According to DFT (r2SCAN), rhombohedral AgAu₄SiZn₂ (space group No. 166) has a shear modulus G of 12.7 GPa, an E of 36.5 GPa, a Poisson ratio (ν) of 0.44, a density of 13 g/cm3, a bulk modulus of elasticity of 98.6 GPa and an A_U of 2.0.
According to DFT (r2SCAN), orthorhombic Ir₃Ni (space group No. 47) has a shear modulus G of 183 GPa, an E of 463 GPa, a Poisson ratio (ν) of 0.27, a density of 19.7 g/cm3, a bulk modulus of elasticity of 330 GPa and an A_U of 0.38.
According to DFT (r2SCAN), double perovskite Ca₂NbO₆Sc has a shear modulus G of 95.7 GPa, an E of 241 GPa, a Poisson ratio (ν) of 0.26, a density of 4.28 g/cm3, a bulk modulus of elasticity of 166 GPa and an A_U of 0.05.
Measurements on HoOF (phase not stated) find a density of 8.4 g/cm³. According to DFT (r2SCAN), HoOF (space group R-3m) has a shear modulus G of 74.4 GPa, an E of 193 GPa, a Poisson ratio (ν) of 0.30, a density of 8.66 g/cm3, a bulk modulus of elasticity of 157 GPa and an A_U of 0.59.
At the DFT (r2SCAN) level, tetragonal NdPd₂Si₂ (space group No. 139) shows a shear modulus G of 62.5 GPa, an E of 162 GPa, a Poisson ratio (ν) of 0.30, a density of 7.76 g/cm3, a bulk modulus of elasticity of 135 GPa and an A_U of 0.26.
According to DFT (r2SCAN), TaCuAl2 (space group P4/mmm) has a shear modulus G of 98.4 GPa, an E of 244 GPa, a Poisson ratio (ν) of 0.24, a density of 8.44 g/cm3, a bulk modulus of elasticity of 155 GPa and an A_U of 0.07.
According to r2SCAN+rVV10, triclinic C₁₂H₁₃F₃N₂O₅ (space group No. 1) has a shear modulus G of 6.6 GPa, an E of 17.6 GPa, a Poisson ratio (ν) of 0.33, a density of 1.70 g/cm3, a bulk modulus of elasticity of 15.4 GPa and an A_U of 11.
At the DFT (r2SCAN) level, orthorhombic F₁₁PrZr₂ (space group No. 72) shows a shear modulus G of 47.4 GPa, an E of 121 GPa, a Poisson ratio (ν) of 0.27, a density of 4.07 g/cm3, a bulk modulus of elasticity of 84.0 GPa and an A_U of 0.60.
According to DFT (r2SCAN), FeNiGa (space group P3m1) has a shear modulus G of 72.6 GPa, an E of 191 GPa, a Poisson ratio (ν) of 0.31, a density of 8.58 g/cm3, a bulk modulus of elasticity of 170 GPa and an A_U of 2.1.
According to DFT (r2SCAN), monoclinic In₂Sn₄Sr₃ (space group No. 12) has a shear modulus G of 19.5 GPa, an E of 49.9 GPa, a Poisson ratio (ν) of 0.28, a density of 5.61 g/cm3, a bulk modulus of elasticity of 37.2 GPa and an A_U of 1.0.
According to DFT (r2SCAN), orthorhombic Ca₂CuRh₂Si₃ (space group No. 38) has a shear modulus G of 65.0 GPa, an E of 164 GPa, a Poisson ratio (ν) of 0.26, a density of 5.12 g/cm3, a bulk modulus of elasticity of 113 GPa and an A_U of 0.13.
At the r2SCAN+U level, triclinic Ca₅Co₃O₁₆Si₄ (space group No. 2) shows a shear modulus G of 51.5 GPa, an E of 134 GPa, a Poisson ratio (ν) of 0.30, a density of 3.51 g/cm3, a bulk modulus of elasticity of 110 GPa and an A_U of 0.20.
At the r2SCAN+rVV10 level, cubic AsBr₃Ca₃ (space group No. 221) shows a shear modulus G of 26.5 GPa, an E of 65.1 GPa, a Poisson ratio (ν) of 0.23, a density of 3.54 g/cm3, a bulk modulus of elasticity of 39.8 GPa and an A_U of 0.75.
According to DFT (r2SCAN), rhombohedral Ca₂Mg₃Rh (space group No. 166) has a shear modulus G of 24.6 GPa, an E of 62.5 GPa, a Poisson ratio (ν) of 0.27, a density of 2.98 g/cm3, a bulk modulus of elasticity of 45.9 GPa and an A_U of 0.31.
According to DFT (r2SCAN), hexagonal Nb₂TiZn₆ (space group No. 191) has a shear modulus G of 94.2 GPa, an E of 230 GPa, a Poisson ratio (ν) of 0.22, a density of 7.63 g/cm3, a bulk modulus of elasticity of 137 GPa and an A_U of 0.02.
According to DFT (r2SCAN), orthorhombic Ga₂MnSc (space group No. 63) has a shear modulus G of 60.7 GPa, an E of 149 GPa, a Poisson ratio (ν) of 0.22, a density of 5.88 g/cm3, a bulk modulus of elasticity of 89.5 GPa and an A_U of 0.43.
At the DFT (r2SCAN) level, monoclinic CoSi₂Ta₂ (space group No. 12) shows a shear modulus G of 128 GPa, an E of 325 GPa, a Poisson ratio (ν) of 0.27, a density of 11.4 g/cm3, a bulk modulus of elasticity of 230 GPa and an A_U of 0.26.
According to r2SCAN+U, monoclinic MnO₇P₂V (space group No. 5) has a shear modulus G of 58.2 GPa, an E of 152 GPa, a Poisson ratio (ν) of 0.31, a density of 3.72 g/cm3, a bulk modulus of elasticity of 129 GPa and an A_U of 1.2.
At the r2SCAN+rVV10 level, orthorhombic BaIn₂Te₄ (space group No. 66) shows a shear modulus G of 14.3 GPa, an E of 35.8 GPa, a Poisson ratio (ν) of 0.25, a density of 5.51 g/cm3, a bulk modulus of elasticity of 23.4 GPa and an A_U of 0.27.
According to DFT (r2SCAN), Sc4RhZn2In (space group R-3m) has a shear modulus G of 43.1 GPa, an E of 112 GPa, a Poisson ratio (ν) of 0.30, a density of 5.79 g/cm3, a bulk modulus of elasticity of 91.7 GPa and an A_U of 0.94.
According to r2SCAN+U, BiMnO(AsO4) (space group P-1) has a shear modulus G of 31.4 GPa, an E of 80.5 GPa, a Poisson ratio (ν) of 0.28, a density of 6.25 g/cm3, a bulk modulus of elasticity of 57.0 GPa and an A_U of 2.1.
At the DFT (r2SCAN) level, monoclinic Cu₂IrNi (space group No. 12) shows a shear modulus G of 83.6 GPa, an E of 223 GPa, a Poisson ratio (ν) of 0.34, a density of 13.1 g/cm3, a bulk modulus of elasticity of 226 GPa and an A_U of 1.4.
According to DFT (r2SCAN), monoclinic AsCa₂NZn (space group No. 11) has a shear modulus G of 41.6 GPa, an E of 103 GPa, a Poisson ratio (ν) of 0.24, a density of 3.98 g/cm3, a bulk modulus of elasticity of 63.4 GPa and an A_U of 0.38.
According to r2SCAN+rVV10, Ruddlesden–Popper Cs2SnI2Cl2 (space group I4/mmm) has a shear modulus G of 6.8 GPa, an E of 18.1 GPa, a Poisson ratio (ν) of 0.33, a density of 4.06 g/cm3, a bulk modulus of elasticity of 17.4 GPa and an A_U of 4.9.